First-principles data

orthorhombic CdHoCsTe₃ (space group Cmcm, orthorhombic) by r2SCAN+rVV10 → formation energy from the elements -1.29 eV/atom
orthorhombic Bi₂Pd₅ (space group Cccm, orthorhombic) by r2SCAN → formation energy from the elements -0.23 eV/atom
monoclinic PaCeBa₂Sb₄ (space group P2/m, monoclinic) by r2SCAN+rVV10 → formation energy from the elements -1.14 eV/atom
tetragonal ordered Ba₀.₅Ca₀.₅RhN (space group P4̄m2, tetragonal) by r2SCAN → formation energy from the elements -0.66 eV/atom
tetragonal In₂AuNb (space group P4/mmm, tetragonal) by r2SCAN → formation energy from the elements -0.14 eV/atom
rhombohedral IrAc₂Br (space group R3̄m, rhombohedral) by r2SCAN+rVV10 → formation energy from the elements -1.34 eV/atom
orthorhombic Mo₂NbB₄ (space group Immm, orthorhombic) by r2SCAN → formation energy from the elements -0.62 eV/atom
Ta2Cr3Si (space group P63/mmc) by r2SCAN → formation energy from the elements -0.28 eV/atom